Simulation summary

| formula | symmetry | method | result |
|---|---|---|---|
| Ta₆MoCr | I4/mmm | r2SCAN meta-GGA | bulk resistivity times mean free path along the axis where the product is largest 11.1 ×10⁻¹⁶ Ω m²; current spin polarization -2 % |
| NaNi₂IO₆ | R3 | r2SCAN+U shifted to the HSE06 gap | RI at 589 nm (polarization ⊥ c) 1.99; RI at 589 nm (along c) 1.98 |
| TiTa4S8 | P63/mmc | r2SCAN meta-GGA | principal EFG component Vzz at the Ti site 3.64 ×10²¹ V/m²; EFG asymmetry (Ti) 0.99; magnitude of e²qQ/h at the Ti site 21.8 MHz; highest-frequency Ti NQR line 4.17 MHz |
| NaBiCrMoO₈ | I4̄ | r2SCAN meta-GGA | electron DOS mass mde 6.3 m0; CB effective density of states at room temperature 3.9e+20 cm^-3; energy separation between the two lowest conduction bands 0.54 eV; hole effective mass mh* 4.4 m0; DOS effective mass m*_DOS (holes) 8.5 m0; effective density of states for holes at room temperature 6.2e+20 cm^-3 |